Simulation summary

Crystal & Case & Theory & Remark & ΔE$_{r}$ (each adsorbed species calculated separately) [eV] \\
\hline
splitting of surface-bound SiH$_{4}$ into surface-bound SiH$_{3}$ and one hydrogen adatom on the Si termination of C54-TiSi$_{2}$(111) precovered with CH$_{3}$CH(CH$_{3}$)O at an areal density of 4.4 nm⁻² & 1.36 nm² of surface per periodic cell & RPBE//rev-vdW-DF2 & not checked against measurements; the surface itself rearranges; the layer rearranges into a lower form than its reference; an adsorbed state may be short-lived; it may split as it lands; the layer has a lower arrangement that the search missed; the search may have missed a lower arrangement of the layer & 0.87 \\